crystal, space group, system, method, remark, result
ordered Cd0.5Mg0.5Cl2, -, 2D sheet, PBE+D3(BJ), -, E_vac − E_VBM 7.92 eV
trigonal Cd2MgO3, P3m1, -, PBE, -, ΔE_f -1.49 eV per atom
h-boron nitride, P63/mmc, +1% uniaxial strain parallel to [11-20], rev-vdW-DF2, doubtful, m_h* (harmonic average over directions) 0.956 m_0
wurtzite BeO, P63mc, -1% biaxial strain in the (0001) plane, PBE, -, E(ε) − E(0) 4.078 meV/atom; average in-plane stress (tensile positive) -8.893 GPa
tetragonal Sn2BiLiO6, P4/mmm, -, PBE, -, electron effective mass 0.35 m_0
cubic ZnNiPdCu, F-43m, -, PBE, -, theoretical band gap 0.00 eV
Si3C, R3m, at 15 GPa, PBE, -, D(E) averaged from about 0.2 eV below to about 0.2 eV above E_F 0.238 states/eV per atom; ⟨v_F⟩ 9.319 10⁵ m/s
triclinic Li4TeO5, P-1, under biaxial strain of -3% in the (010) plane, r²SCAN+D3(BJ), -, theoretical band gap 3.66 eV
trigonal Al2CuAg, P-3m1, -, AM05, -, D(E) averaged from about 0.2 eV below to about 0.2 eV above E_F 0.385 states/eV per atom; ⟨v_F⟩ 9.986 10⁵ m/s
trigonal Zn2Cd3CuO6, P3m1, -, MACE-MPA-0 (machine-learned potential), -, volume 14.5 A^3/atom
InGaAl2O6, R3, -, HSE06@PBE, -, theoretical smallest direct gap 5.116 eV
rhombohedral ordered Sc0.8Al0.2N, R-3m, under biaxial strain of -1.2% in the (0001) plane, PBEsol, -, out-of-plane strain normal to (0001) 0.510 %
tetragonal AlSc3YN5, I4mm, -, MACE-MPA-0 (machine-learned potential), -, ΔE_f -1.63 eV per atom
Sr2Ag2AsPb, P-6m2, -, PBE, -, ΔE_f -0.54 eV per atom
CrAsS4, -, "2D sheet, in-plane strain: +0.75%, biaxial", SCAN, not the ground state, magnetic moment 0.50 μ_B/atom
rhombohedral Pt2CsTe3, R-3m, -, LDA, doubtful: it includes the strain energy of another functional's geometry, ΔE_f -0.51 eV per atom
R8 Ge, R-3, -0.75% biaxial strain in the (11-20) plane, GFN1-xTB (tight binding), -, theoretical band gap 0.00 eV
Si7Ge, P-43m, -, r2SCAN, -, volume 20.4 A^3/atom
tetragonal CuNi4Co3, P4mm, -1% uniaxial strain parallel to [100], PBE, -, lattice constant c 14.31 Å; density 8.993 g/cm3; mean distance to the closest neighbouring atom 2.460 Å; shortest bond length from Co to its first coordination sphere 2.445 Å; first-shell Co bond distance (max.) 2.573 Å; average strain perpendicular to the loading direction 0.285 %
ZrTa2W3C6, Cm, -1.6% uniaxial strain along [010], PBE, -, first-shell C bond distance (max.) 2.385 Å; average strain perpendicular to the loading direction 0.502 %
tetragonal vanadium(V) oxide, I4/mmm, -, PBE+D2, -, D(E) averaged from about 0.2 eV below to about 0.2 eV above E_F 0.294 states/eV per atom
monoclinic Fe2AgLiO4, P2/m, -, PBE, doubtful, ΔE_f -1.03 eV per atom
SiSn, Cm, -, LAK, doubtful: it includes the strain energy of another functional's geometry, ΔE_f 0.23 eV per atom
PbMgO2, -, "2D sheet, in-plane strain: -1.5%, biaxial", PBE0@PBE, doubtful, E_vac − E_VBM 5.53 eV